Crystal & Symmetry & Case & Theory & Remark & Result \\
\hline
amorphous InGaZnO4 generated with a cooling rate of 3 K/ps & - & O atom (neighbours Ga at 1.82 Å (which has 4 O), Zn at 1.92 Å (4 O), In at 2.10 Å (4 O); 2.59 Å from the defect) at an O vacancy with one H 2.1 Å away (charge -1; as H on metal; the missing O was bonded to 2 In, 1 Ga and 1 Zn; the metals nearest to the vacant site are In at 1.3 Å, In at 2.1 Å, Ga at 2.3 Å, Zn at 2.7 Å and Ga at 3.4 Å) & LAK ΔSCF on r2SCAN geometries & not checked against measurements; a learned potential made the glass; metals trap two of the electrons, and in HSE06 such forms are almost never as stable as charge +1; without the cell's charged background, about 0.2 eV higher per unit of positive charge & O 1s binding energy relative to the average for oxygen in the defect-free film -0.33 eV \\
beta-Ga2O3 & C2/m & Si on Ga's site next to Zn on Ga's site, charge +1, spin 1/2, on the Ga site with 4 O at a mean 1.84 Å and the Ga site with 4 O at a mean 1.84 Å, about C1 symmetry, nucleus: Si with 4 O at 1.63 to 1.66 Å, part of the defect, 4.72 Å from the atom with the most spin & PBEsol on HSE06 geometries & the isotropic part lacks core polarization & isotropic hyperfine constant a(²⁹Si) 0.30 MHz; axial spin-dipolar term b of the ²⁹Si A-tensor (A∥ = a_iso + 2b) -0.12 MHz \\
4H-SiC & P63mc & vanadium (V, which isn't a vacancy) on Si's site next to a vacancy of Si, on the hexagonal site of Si and the quasi-cubic site of Si, net spin 0 μB at charge +1 and 1 μB at charge 0, in a metastable form at charge +1 & DFT (r2SCAN) & the same atoms are lower as another defect; the spin is unsure; may be a broken-symmetry spin state; one charge would lose its carrier to a band; this method missed its lab check & trap level Et − Ev (+/0) -0.10 eV; trap depth Ec − Et (+/0) 2.70 eV \\
monoclinic ZrO2 & - & zirconium-site iridium, charge +1, spin 1, about C1 symmetry, nucleus: Zr with 7 O at 2.02 to 2.37 Å, 3.43 Å from the atom with the most spin & hybrid DFT (HSE06) & hardly checked against measurements for such a metal; the ground state is unsure; the isotropic part lacks core polarization & ⁹¹Zr anisotropic hyperfine coupling constant b (A∥ = a + 2b) -0.75 MHz \\
a-In-Ga-O (cation ratio In:Ga = 2:1) & - & O atom (bonded to 3 In and 1 Ga; 2.57 Å from the defect) at an O vacancy with one H 2.8 Å away (charge -1; as H on metal; the missing O was bonded to 2 In and 2 Ga; the metals nearest to the vacant site are In at 1.8 Å, Ga at 1.9 Å, In at 2.2 Å, Ga at 2.5 Å and Ga at 3.6 Å) & DFT (r2SCAN) & not checked against measurements; a learned potential made the glass; metals trap two of the electrons, and in HSE06 such forms are almost never as stable as charge +1; includes a lasting rearrangement of the glass; without the cell's charged background, about 0.2 eV higher per unit of positive charge; with the core hole its sign may differ & O 1s BE shift (initial state only) vs. mean O BE of the defect-free film 0.39 eV; O 1s BE shift (initial state only, same atom, defective minus pristine) 0.07 eV \\
ordered ZnSe0.25S0.75 & P-43m & selenium-site bismuth, chemically ordered alloy & hybrid DFT (HSE06) & not checked against measurements & emission bandwidth at 300 K for hole capture by a center of charge -1 0.38 eV \\
gaseous Nd(iPr-guan)3 & - & from the crystal with space group C2/c, 4 formula units per primitive cell & rev-vdW-DF2 & - & total dipole moment 0.03 D; average Nd-N bond distance 2.485 Å \\
p(2×2) asymmetric-dimer reconstruction of clean Ge(100) & - & O atom (bonded to C, and to Ge of the surface) of intact adsorbed EtCOOH, 0.78 nm⁻² coverage & PBEsol ΔSCF on r2SCAN+rVV10 geometries & less sure, as electrons probably drifted into a level that the hole pulls down & O 1s core ionization energy (relative to the vacuum level of the surface with no adsorbate, calibrated using one experimental peak) 537.83 eV \\
rupture of the Si–O linkage of Si(OSiH3)(OH)F-OSiH3 (a molecular model of SiO2) in water on attack by HO2⁻ (whose O–O linkage stays intact) & - & 3 additional explicit H₂O, etchant at 1 mol L⁻¹, associative reaction path & ωB97M-V/SMD//B3LYP-D4 & this method missed its lab check & gas-phase electronic component of the free-energy barrier at 25 °C 33.6 kJ/mol; implicit solvation contribution to the free energy barrier at 25 °C 27.1 kJ/mol; ΔZPVE term in ΔG‡ (25 °C) -1.5 kJ/mol; thermal enthalpy term in the activation free energy at 25 °C -6.0 kJ/mol; activation entropy term −TΔS‡ at 25 °C 14.6 kJ/mol \\
O/Cu(111) at a coverage of 4.6 atoms/nm² & - & recoil ejection of Cu from the surface, Cu kicked along the outward surface normal, bonded to the surface by 9 Cu-Cu and 1 Cu-O bonds, 1.10 Å beneath the topmost atom, 0.66 nm² supercell, T = 0 K & PBEsol on r2SCAN geometries & the same calculation in r2SCAN missed its lab check on differences between elements' cohesive energies & single-point removal energy of neutral Cu with no geometry optimization 5.41 eV \\
BN & F-43m & hydrogen at an interstitial site complexed with boron-site carbon, charge state 0, C_3v symmetry & DFT (r2SCAN) & - & bond length r(C–H) in the defect centre 1.073 Å; total spin magnetic moment 0 μ_B \\
a-CaMgSi2O6 & - & one triplet O2 molecule & PBE0-D3(BJ) on r2SCAN+rVV10 geometries & not checked against measurements; a learned potential made the glass; the search can miss sites where the gas takes an electron or reacts; in some cells a lower path may be missing, or what the saddle joins is unconfirmed, or one of the path's saddles is unconfirmed, so the barrier may be too low, or the top is approximate, as no saddle converged & permeation energy barrier ΔE_perm (top of the easiest pathway through the glass, with the free gas as zero), median value for 5 cells 1.87 eV; energy barrier for diffusion along the easiest path through the glass (highest point minus lowest-energy site, median of 5 supercells) 1.71 eV \\
pristine InAs(110) & - & C atom (in C2H5; bonded to 3 H and C) of the adsorbed product of the step ZnEt2 → ZnEt* + Et*, 0.64 nm⁻² coverage & HSE06 ΔSCF on r2SCAN+rVV10 geometries & not checked against measurements; the product may have lower forms & core-level C 1s binding-energy shift relative to C bonded to 3 H and C in gaseous ZnEt2 -1.34 eV \\
θ-Al2O3 & C2/m & N on O's site next to interstitial H, charge +1, spin 1/2, on the O site with 3 Al at a mean 1.79 Å, about C1 symmetry, nucleus: Al with 3 O at 1.72 to 1.85 Å and 1 N at 1.82 Å, 1.82 Å from the atom with the most spin & PBEsol on HSE06 geometries & this charge is never the stable one & ²⁷Al quadrupolar coupling constant 12.9 MHz; net spin within the atom's Voronoi cell 0.006 electrons \\
cuprite Cu2O & - & oxygen-site nitrogen complexed with oxygen-site chlorine, minimum-energy configuration at every charge state & hybrid DFT (HSE06) & not checked against measurements & charge-state +1 relaxation volume, Fermi level pinned to the valence band edge 15.6 Å³; relaxation volume in charge state +1 with the Fermi level at the conduction band minimum 19.4 Å³ \\
Fe & Im-3m & (110) cleavage through a layer of interstitial H, H coverage 4.55 atoms nm⁻² or 1 per 4 primitive 1×1 cells, no net cell charge, cleavage through a 1.97 Å interlayer gap & RPBE on rescaled PBEsol geometries & - & change in relaxed work of separation per H atom (bulk-to-surface segregation energy, negative if embrittling) -0.88 eV; relative shift of the relaxed separation work from the pure-crystal value -13.8 % \\
a Si dangling bond (backed by three Si) with N in place of the Si near the interface of SiO2 on Si(001) & - & 0.8 Å into the Si from interface 2 & hybrid DFT (HSE06) & one site in one model & net spin moment of the cell at charge -1 1 μ_B; shortest bond length of the N atom, to Si, charge state -1 1.658 Å; IAO charge of the N atom, charge state -1 -1.09 e; largest atomic Hirshfeld spin population, on Si, charge state -1 0.54 μ_B \\
a shorted capacitor of polar (Pca21) HfO2 (001) between W(110) electrodes & - & 8 cation planes thick, bcc W strained to fit the film, abrupt single-domain model, polarization counted from cubic fluorite, with 1 O removed for each outermost cation at its top interface, polarized away from the top interface & r2SCAN+rVV10 & not checked against measurements & fraction of the bulk out-of-plane polarization retained at the center of the film 109 % \\
polar orthorhombic (Pca21) ZrO2 with La on 6.25% of the cation sites and Mo on 3.12% of the cation sites & - & stress-free, one quasi-random Zr29La2MoO64 cell, uniform polarization reversal with oxygen crossing the cation planes, through Pbcm & DFT (PBEsol) & not checked against measurements & barrier height for polarization switching 123.6 meV per formula unit; energy difference between the reversed and initial states at fixed dopant positions 3.9 meV per formula unit; spontaneous polarization Ps (half the switched charge along c) 67.4 μC/cm² \\
gas-phase dissociation Ni(OH)(iPr-amd) → Ni(iPr-amd) + OH & - & iPr-amd: N,N'-diisopropylacetamidinato & ωB97M-V//ωB97X-D3(BJ) & not checked against measurements & bond dissociation energy at 0 K 3.87 eV \\
amorphous indium gallium zinc oxide with an atomic ratio of In:Ga:Zn = 4:1:1 & - & O atom (of a hydroxyl; neighbours In at 2.16 Å (which has 6 O), In at 2.32 Å (6 O), In at 2.48 Å (6 O); H at 0.983 Å; 0.98 Å from the defect) at interstitial H (charge -1; as a hydroxyl; nearest metals In at 2.5 Å, In at 2.5 Å, Zn at 2.5 Å, In at 2.8 Å and In at 3.0 Å) & HSE06 on r2SCAN geometries & such values missed their lab check; a learned potential made the glass; metals trap two of the electrons, and in HSE06 such forms are almost never as stable as charge +1; includes a lasting rearrangement of the glass & nuclear quadrupole coupling constant C_Q of ¹⁷O -5.49 MHz; electric field gradient asymmetry parameter 0.62 \\
the reaction Pt(cod)* + O* → Pt(cyclo[CH2CH2CHCHCH2CHCHCH])* + OH* on Pt(111) & - & cod: 1,5-cyclooctadiene & RPBE//rev-vdW-DF2 & this method puts whole depositions too far uphill & reaction energy with each species adsorbed separately 0.76 eV \\
{Ir(acac)(CO), H2S} reactant complex of the gas-phase oxidative addition giving IrH(acac)(SH)(CO) & - & singlet; acac: acetylacetonate & ωB97M-V//ωB97X-D3(BJ) & not checked against measurements & 298 K enthalpy referenced to the isolated reactants -175.9 kJ/mol \\
pristine Al(111) & - & surface Al atom (bonded to 9 Al, and to C of the adsorbate; 0.1 Å above the adsorbate-free surface's top heavy atom) beside reacted hexafluorobutadiene (split into 2 × F (on Al) and C4F4 (on Al)), 0.91 nm⁻² coverage & RPBE ΔSCF on r2SCAN+rVV10 geometries & its lab check passed, but had no case like this; other products may be lower & Al 2p3/2 core-level binding energy (CLBE, Fermi-level reference, aligned to one measured peak) 72.79 eV; Al 2p3/2 chemical shift referenced to the substrate's own Al 2p3/2 line 0.15 eV \\
amorphous ZrO2 on amorphous Al2O3 & - & O atom (bonded to 1 Al at 1.82 Å and 2 Zr at 2.09 to 2.11 Å; 0.2 Å from the defect's centre; at the interface) at an O vacancy (charge +1; spin moment 1 μB; 0.1 Å into the amorphous Al2O3 from the interface) in a stack & r2SCAN ΔSCF on HSE06 geometries & atoms' shifts narrowly missed their lab check; one small model of the interface; the mean of any spin-split line; atoms move off their sites; the defect has rebonded away from its first site & ΔEB(O 1s) referenced to the average line position inside the a-ZrO2 layer without the defect 0.76 eV \\
a-In-Ga-O (cation ratio In:Ga = 1:2) & - & O atom (neighbours Ga at 1.85 Å (which has 4 O), Ga at 1.98 Å (4 O), In at 2.13 Å (6 O); 3.9 Å from the defect) at an O vacancy holding one H (charge 0; as H on metal; the missing O was bonded to 4 Ga; nearest metals Ga at 1.7 Å, Ga at 2.0 Å, Ga at 2.1 Å, Ga at 2.1 Å and Ga at 3.3 Å) & HSE06 on r2SCAN geometries & not checked against measurements; a learned potential made the glass; this form is never the stable one in HSE06 & isotropic component of the ¹⁷O hyperfine tensor -67.7 MHz; ¹⁷O hyperfine principal value (smallest in magnitude) -55.9 MHz; intermediate-magnitude ¹⁷O A-tensor principal component -56.1 MHz; ¹⁷O hyperfine tensor eigenvalue of greatest magnitude -91.1 MHz \\
clean (100) facet of the cubic polymorph of TaN (distorted structure) & - & I atom (bonded to Hf, and to Ta of the surface; one of 4 alike) of intact adsorbed HfI4, 0.65 nm⁻² coverage & RPBE ΔSCF on r2SCAN+rVV10 geometries & its lab check passed, but had no case like this; the thin slab distorts; the surface is metastable, as it has a lower form; the slab is probably too thin, so it may be 0.4 eV off & I 3d5/2 core-level binding energy (CLBE, Fermi-level reference, aligned to one measured peak) 620.45 eV \\
post-reaction adduct of the vapor-phase protonolysis Sc(N(CH3)2)3 + HBr → Sc(N(CH3)2)2Br + HN(CH3)2 & - & spin singlet & ωB97X-D3(BJ) & - & length of the Sc–N bond that is cleaved in the reaction 2.28 Å; MBO of the Sc–N bond that breaks in the reaction 0.38; length of the H–Br bond that is cleaved in the reaction 3.47 Å; MBO of the H–Br bond that breaks in the reaction 0.00; separation of the scandium and bromine atoms between which the reaction forms a bond 2.54 Å; Sc-Br Mayer bond order (bond formed by the reaction) 0.88 \\
fcc Ir Σ9 (114)[1-10] symmetrical tilt grain boundary containing Mn & - & substitutional solute on the Ir site, 0.8 atoms nm⁻² & LDA + Landauer transport & the same calculation in r2SCAN missed its lab check on pure metals' clean boundaries; a lower structure may exist; what a magnetic solute adds depends strongly on the functional; may not be converged & spin-up RA product 1.12 fΩ m²; spin-down resistance-area product 1.14 fΩ m² \\
bare W(110) & - & C atom (bonded to H and 2 C, and to W of the surface; C-C 1.48 to 1.49 Å, C-surface W 2.22 Å) of intact adsorbed Mo(C6H6)2, coverage 0.88 per nm² & RPBE ΔSCF on r2SCAN+rVV10 geometries & its lab check passed, but had no case like this; partly dissociated, with a bond stretched by over 18% & C 1s core-level binding energy (CLBE, Fermi-level reference, aligned to one measured peak) 283.66 eV \\
gas-phase oxidative addition Ru(cymene) + Si2H6 → Ru(cymene)(SiH3)2 & - & cymene: p-cymene & collision theory for hard spheres 5 Å across & not checked against measurements; no saddle was found, and the real rate may be far lower; one step's saddle wasn't found in DFT; may be far slower at low pressure & upper bound on log10(k∞/cm³ molecule⁻¹ s⁻¹) at 100 °C -9.5; upper bound on log10(k∞/cm³ molecule⁻¹ s⁻¹) at 200 °C -9.5; upper bound on log10(k∞/cm³ molecule⁻¹ s⁻¹) at 300 °C -9.4; upper bound on log10(k∞/cm³ molecule⁻¹ s⁻¹) at 400 °C -9.4 \\
scission of surface-bound RuH(PF3)2 into surface-bound RuH(PF3) and PF3 on the Al/Ru termination of RuAl(110) & - & - & optB88-vdW//rev-vdW-DF2 & this method puts whole depositions too far uphill; a ligand is bound by another atom than usual & reaction energy with each species adsorbed separately -0.77 eV \\